{"compound": "the gas-phase ion-pair formation e⁻ + MnOBr → MnBr⁺ + O⁻ + e⁻", "method": "ωB97M-V//ωB97X-D3(BJ)", "remark": "not checked against measurements; spin-contaminated", "thermodynamic threshold energy at 0 K [eV]": 10.23}